First-principles data

compound & symmetry & case & method & remark & result \\
\hline
cubic ScAl$_{2}$ & Fd$\bar{3}$m & unsupported nanowire of diameter 1.19 nm with its axis along [110], made, 33 atoms per repeat, as Al22Sc11 & r2SCAN & - & share of the bulk's bonds lost in the ideal cut (bonds of up to 3.76 Å) 24 %; share of undercoordinated atoms in the ideal cut 70 % \\
α-cristobalite SiO$_{2}$(101) with OSiMe3 and OH coverages of 2.4 and 2.4 nm⁻² & - & C atom (in a molecule with no bond to the surface; bonded to 3 H and C; C-C 1.54 Å; one of 5 alike) of intact adsorbed 2,2,6,6-tetramethyl-3,5-heptanedione (enol), coverage 0.61 per nm² & r²SCAN+rVV10 & one of several forms of this termination & bond length C-H 1.09 Å; height above the adsorbate-free surface's top heavy atom 2.0 Å \\